Simulation summary

formula & symmetry & method & ΔE$_{f}$ [eV atom⁻¹] \\
\hline
yttrium iron germanide (YFe$_{2}$Ge$_{2}$) & I4/mmm, No. 139 & PBEsol & -0.53 \\
calcium zinc cobalt oxide (Ca$_{3}$ZnCoO$_{6}$) & Cmcm, No. 63 & r2SCAN+U & -2.32 \\
YMoAlC & C2/c & r2SCAN & -0.46 \\
tantalum boride (TaB$_{6}$) & P3m1, No. 156 & r2SCAN & -0.14 \\
MnZnCuCaSe₄ & R3m & r2SCAN & -1.03 \\
Cd$_{4}$As$_{2}$IBr & I$\bar{4}$2m, No. 121 & r2SCAN+rVV10 & -0.38 \\
GeNb$_{2}$O$_{5}$ & P2$_{1}$/c, No. 14 & r2SCAN & -2.40 \\
CuTi$_{2}$SbO$_{6}$ & Cm, No. 8 & r2SCAN+rVV10 & -2.30 \\
lanthanum niobium fluoride (LaNbF$_{7}$) & P2$_{1}$/c, No. 14 & r2SCAN+rVV10 & -3.84 \\
NbSeF$_{2}$ & P$\bar{1}$, No. 2 & r2SCAN+rVV10 & -2.41 \\
PtAu2O5 & C2/m & r2SCAN & -0.27 \\
zinc gallium aluminum oxide (ZnGaAlO$_{4}$) & P3m1, No. 156 & r2SCAN & -2.35 \\